compound  symmetry  functional  remark  result  lab value
junction between Sr₀.₅Pb₀.₅Sn₀.₇₅Ti₀.₂₅O₃ and PbTi₀.₇₅Zr₀.₂₅O₃ grown on KNbO₃(001)  -  a dielectric-dependent hybrid + spin-orbit coupling  this method failed a lab check: barrier for electrons  band offset CBM(PbZr₀.₂₅Ti₀.₇₅O₃) − CBM(Sr₀.₅Pb₀.₅Sn₀.₇₅Ti₀.₂₅O₃) -1.17 eV  -
Bi₂Se₃O₁₀(100) covered by tetragonal yttrium disilicide (101)  -  r2SCAN+rVV10  this method failed a lab check: work of separation  work of separation W_sep 1.72 J m⁻²  -
indium bismuthide (001) covered by Ir₄Si₅(001)  -  r2SCAN+rVV10  -  work of separation W_sep 1.44 J m⁻²; minimum atom–atom distance between film and substrate 2.64 angstrom; work function of Ir₄Si₅ minus that of InBi 0.270 eV  -
I4/mmm Ca4P2O(001) on P21/c TaON(11-1)  -  r2SCAN+rVV10  -  work of separation W_sep 0.982 J m⁻²; minimum atom–atom distance between film and substrate 2.31 angstrom; interface dipole barrier -0.966 eV  -
BaTe₃  P-42₁m  HSE06 with spin-orbit coupling where it matters, over all directions  -  conduction-band effective mass 0.64 m0  -
La₂Ni₂Si  Immm  DFT-r2SCAN  -  B0 71 GPa  -
titanium disilicide (010) (Fddd) covered by hafnium disilicide (021), coincidence cell 3  -  r2SCAN+rVV10  -  work of separation W_sep 2.53 J m⁻²; minimum atom–atom distance between film and substrate 2.34 angstrom; work function of HfSi₂ minus that of TiSi₂ 0.566 eV  -
cadmium telluride (110) with an AuZn(110) overlayer  -  r2SCAN+rVV10 with HSE06 band edges  this method failed a lab check: a barrier's change between two metals on one substrate  Schottky barrier height for electrons 0.312 eV; Schottky barrier height for holes 0.980 eV  -
silver(001)/tellurium dioxide (100) stack  -  r2SCAN+rVV10  this method failed a lab check: a work of adhesion's change between two substrates  work of separation W_sep 0.470 J m⁻²; metal–substrate work of adhesion Wa (not exceeding 2σ_metal) 0.465 J m⁻²; equilibrium wetting angle θeq 130 °  -
vertical PtSTe/molybdenum trioxide heterostructure of monolayers  -  HSE06 with r2SCAN's spin-orbit shift  unreliable, as it has next to no gap  calculated Eg(MoO₃) 3.04 eV; calculated Eg(PtSTe) 1.23 eV  -
Nb₂AlC(0001) covered by cobalt disilicide (111)  -  r2SCAN+rVV10  -  work of separation W_sep 4.47 J m⁻²; minimum atom–atom distance between film and substrate 2.43 angstrom; work function of CoSi₂ minus that of Nb₂AlC 0.405 eV  -
hexagonal cadmium selenide (11-20)/potassium auride oxide (110) interface, coincidence cell 2  -  r2SCAN+rVV10 with HSE06 band edges  -  band offset VBM(CdSe) − VBM(K₃AuO) -1.09 eV; band offset CBM(CdSe) − CBM(K₃AuO) -1.04 eV  -
P4/mmm CoPt(100) on F-43m CdTe(110)  -  r2SCAN+rVV10 with HSE06 band edges  this method failed a lab check: a barrier's change between two metals on one substrate  Schottky barrier height for electrons 0.202 eV; Schottky barrier height for holes 1.09 eV  -
calcium bromide (010)/strontium titanate (110) interface  -  r2SCAN+rVV10 with HSE06 band edges  -  band offset VBM(CaBr₂) − VBM(SrTiO₃) 0.551 eV; band offset CBM(CaBr₂) − CBM(SrTiO₃) 3.10 eV  -
P42/mnm TaO2(100) on I4/mcm Cr5B3(112)  -  r2SCAN+rVV10  -  work of separation W_sep 3.02 J m⁻²; minimum atom–atom distance between film and substrate 1.89 angstrom; work function of TaO₂ minus that of Cr₅B₃ -0.643 eV  -
sodium iodide (100) covered by copper aluminum disulfide (101), coincidence cell 2  -  r2SCAN+rVV10  -  work of separation W_sep 0.250 J m⁻²; minimum atom–atom distance between film and substrate 2.64 angstrom; interface dipole barrier 0.812 eV  -
silver hexafluoroantimonate (110) covered by sodium oxide (110)  -  r2SCAN+rVV10  -  work of separation W_sep 1.54 J m⁻²; minimum atom–atom distance between film and substrate 1.86 angstrom; interface dipole barrier -2.30 eV  -
Pm-3m PrCd(111) on Pn-3m SiC2N4(111)  -  r2SCAN+rVV10 with HSE06 band edges  this method failed a lab check: a barrier's change between two metals on one substrate; 4f levels left out  Schottky barrier height for electrons 1.53 eV; Schottky barrier height for holes 4.03 eV  -
dicalcium silicate (100) with a MgAg(100) overlayer  -  r2SCAN+rVV10 with HSE06 band edges  this method failed a lab check: a barrier's change between two metals on one substrate  Schottky barrier height for electrons 1.23 eV; Schottky barrier height for holes 4.70 eV  -
hexagonal O₃TiZn  -  r2SCAN+rVV10  -  formation enthalpy -2.71 eV per atom  formation enthalpy -309.1 kcal/mol (298 K)
Ca₃Ti₂O₇(100) covered by YMg(100)  -  r2SCAN+rVV10  this method failed a lab check: work of separation  work of separation W_sep 2.28 J m⁻²  -
Cc BiScO3(010) on Ia-3 La2O3(110)  -  r2SCAN+rVV10 with HSE06 band edges  -  band offset VBM(BiScO₃) − VBM(La₂O₃) -0.360 eV; band offset CBM(BiScO₃) − CBM(La₂O₃) -1.68 eV  -
cubic copper(I) iodide (110)/monoclinic gallium oxide (100) interface, coincidence cell 2  -  r2SCAN+rVV10 with HSE06 band edges  -  band offset VBM(CuI) − VBM(Ga₂O₃) 3.43 eV; band offset CBM(CuI) − CBM(Ga₂O₃) 1.81 eV  the interface of CuI with Ga2O3 (β): valence band offset 0.25 eV (in size, XPS); the interface of Ga2O3 with CuI: conduction band offset 1.25 eV (in size, XPS Kraut method)
nickel germanide (001) covered by HoMg(100)  -  r2SCAN+rVV10  -  work of separation W_sep 3.20 J m⁻²; minimum atom–atom distance between film and substrate 2.63 angstrom; work function of HoMg minus that of NiGe -1.56 eV  -
cubic cadmium selenide (110) covered by sodium(110)  -  r2SCAN+rVV10  this method failed a lab check: work of separation  work of separation W_sep 0.914 J m⁻²  -
CuPd(110)/N-terminated tungsten carbide-structured tantalum nitride (0001) stack  -  r2SCAN+rVV10  -  work of separation W_sep 2.64 J m⁻²; metal–substrate work of adhesion Wa (not exceeding 2σ_metal) 2.64 J m⁻²; equilibrium wetting angle θeq 69.3 °; interface spacing 1.77 angstrom  -
magnesium oxide (100) covered by gold(111), coincidence cell 2  -  r2SCAN+rVV10  -  minimum atom–atom distance between film and substrate 2.91 angstrom; interface dipole barrier 1.23 eV  -
zinc diselenide (100) covered by magnesium hydride (100)  -  r2SCAN+rVV10  -  work of separation W_sep 0.663 J m⁻²; minimum atom–atom distance between film and substrate 1.48 angstrom; interface dipole barrier -0.718 eV  -
Ag₂GeS₃(010) covered by sodium lutetium sulfide (0001)  -  r2SCAN+rVV10  -  work of separation W_sep 0.744 J m⁻²; minimum atom–atom distance between film and substrate 2.59 angstrom; interface dipole barrier -3.48 eV  -
Fm-3m Na2S(111) on R-3c Al2O3(0001)  -  r2SCAN+rVV10  -  work of separation W_sep 2.03 J m⁻²; minimum atom–atom distance between film and substrate 2.30 angstrom; interface dipole barrier -2.49 eV  -
yttrium borate (100) covered by rock-salt niobium nitride (100)  -  r2SCAN+rVV10  -  minimum atom–atom distance between film and substrate 2.22 angstrom; interface dipole barrier 0.420 eV  -
yttrium oxyfluoride (01-12) covered by Bi₂Se₃O₁₀(110)  -  r2SCAN+rVV10  -  work of separation W_sep 0.598 J m⁻²; minimum atom–atom distance between film and substrate 2.17 angstrom; interface dipole barrier 0.764 eV  -